Simulation summary

We ran DFT-PBEsol on the neutral point defect v_Al (site 2 of 3) in MoRu4Al3 (P4/mmm, no. 123) (32-atom supercell, referenced to the pure elements) and found that its E_form is 4.5 eV. We ran DFT-PBEsol on the (0001) face of nickel selenide (NiSe) (P63/m, no. 176) (5.6 Å slab) and found that its density of states N(E) averaged over approximately EF ± 0.2 eV is 1.175 states/eV per atom.